Calculated properties

| Formula | Symmetry | System | Method | Remark | Result |
|---|---|---|---|---|---|
| tetragonal Co2Pt3 | I4/mmm | (001) facet, Pt termination above Co | r2SCAN meta-GGA | - | magnetization integrated within the sphere around each topmost Pt atom 0.34 μ_B; magnetization integrated within the sphere around each topmost Co atom 2.26 μ_B |
| tetragonal BaCo2O8V2 | I4_1/acd | (112) facet, half a layer of O termination above O, half a layer of Ba2O2, V, Co, half a layer of O and O | r2SCAN+U | - | magnetization integrated within the sphere around each topmost Co atom 2.46 μ_B |
| Heusler Co2GeZn | - | (110) facet, Co2GeZn termination above Co2GeZn | r2SCAN meta-GGA | - | magnetization integrated within the sphere around each topmost Co atom 1.36 μ_B |
| orthorhombic MgO6W2 | Pmn2_1 | (210) facet, O termination above O and W2O | r2SCAN+U | - | magnetization integrated within the sphere around each topmost W atom 0.34 μ_B |
| tetragonal Cs2CuF6 | I4/mmm | (112) facet, 2 F termination above Cs2CuF2 | r2SCAN meta-GGA | - | magnetization integrated within the sphere around each topmost Cu atom 0.51 μ_B |
| hexagonal B2Cr | P6_3/mmc | (10-12) facet, Cr termination above B | r2SCAN meta-GGA | - | magnetization integrated within the sphere around each topmost Cr atom 1.89 μ_B |
| L12 Co3V | - | (110) facet, half a layer of Co termination above VCo | r2SCAN meta-GGA | - | magnetization integrated within the sphere around each topmost Co atom 1.78 μ_B; magnetization integrated within the sphere around each topmost V atom 1.76 μ_B |
| cubic Al16Co7Ti6 | Fm-3m | (100) facet, half a layer of Co termination above Ti | r2SCAN meta-GGA | - | magnetization integrated within the sphere around each topmost Ti atom 0.99 μ_B; magnetization integrated within the sphere around each topmost Co atom 1.26 μ_B |
| monoclinic C10H10Cl4MnN2 | C2/c | (110) facet, HCl termination above Mn | r2SCAN+rVV10 | - | magnetization integrated within the sphere around each topmost Mn atom 4.23 μ_B |
| tetragonal CuO | P4_2/mmc | (112) facet, CuO termination above CuO | r2SCAN meta-GGA | - | magnetization integrated within the sphere around each topmost Cu atom 0.51 μ_B |
| hexagonal GeMnNi | P6_3/mmc | (10-10) facet, half a layer of Mn termination above NiGe | r2SCAN meta-GGA | - | magnetization integrated within the sphere around each topmost Mn atom 3.96 μ_B |
| triclinic BaCuO7P2 | P-1 | (01-1) facet, O termination above O, Ba and CuPO2 | r2SCAN meta-GGA | - | magnetization integrated within the sphere around each topmost Cu atom 0.68 μ_B |
| tetragonal Ba6Fe8S15 | I4/m | (100) facet, half a layer of Ba termination above 2 S | r2SCAN meta-GGA | - | magnetization integrated within the sphere around each topmost Fe atom 3.10 μ_B |
| orthorhombic Bi2FeO8Sb | Cmmm | (001) facet, half a layer of FeO2 termination above Bi | r2SCAN meta-GGA | - | magnetization integrated within the sphere around each topmost Fe atom 2.76 μ_B |
| triclinic C14H18Cu2N2O14 | P-1 | (1-10) facet, O (out of CO) termination above H (out of 3 H), half a layer of H, half a layer of O, half a layer of C, half a layer of O, half a layer of H, 2 H (out of 3 H), CO, C (out of CO) and C2H2 | r2SCAN+rVV10 | - | magnetization integrated within the sphere around each topmost Cu atom 0.68 μ_B |
| orthorhombic BaNiO5Y2 | Immm | (100) facet, BaNiO5Y2 termination above BaNiO5Y2 | r2SCAN+U | - | magnetization integrated within the sphere around each topmost Ni atom 1.61 μ_B |
| hollandite-type KO8V4 | - | (001) facet, KO8V4 termination above KO8V4 | r2SCAN meta-GGA | - | magnetization integrated within the sphere around each topmost V atom 0.31 μ_B |
| rhombohedral Cr3N2 | R-3c | (10-10) facet, half a layer of Cr3N2 termination above Cr3N2 | r2SCAN meta-GGA | - | magnetization integrated within the sphere around each topmost Cr atom 2.49 μ_B |
| rhombohedral IrO6Sr4 | R-3c | (11-20) facet, 2 Sr termination above 2 O | r2SCAN meta-GGA | - | magnetization integrated within the sphere around each topmost Ir atom 0.46 μ_B |
| hcp Dy | P63/mmc | (0001) surface, ending in Dy over Dy | r2SCAN meta-GGA | 4f moments left out | magnetization integrated within the sphere around each topmost Dy atom 0.18 μ_B |
| Co2FeSi | Fm-3m | (110) surface, ending in Co2FeSi over Co2FeSi | r2SCAN meta-GGA | - | magnetization integrated within the sphere around each topmost Co atom 1.48 μ_B; magnetization integrated within the sphere around each topmost Fe atom 3.16 μ_B |
| tetragonal Au4Cd2Ce | I4/mmm | (101) facet, half a layer of Ce termination above Cd | r2SCAN meta-GGA | - | magnetization integrated within the sphere around each topmost Ce atom 1.08 μ_B |
| YCrO4 | I41/amd | (110) surface, ending in 2 O over YCr | r2SCAN meta-GGA | - | magnetization integrated within the sphere around each topmost Cr atom 0.39 μ_B |
| Fe7Co | P4/mmm | (101) surface, ending in half a plane of Fe over 2 Fe and FeCo | r2SCAN meta-GGA | - | magnetization integrated within the sphere around each topmost Fe atom 3.02 μ_B; magnetization integrated within the sphere around each topmost Co atom 1.90 μ_B |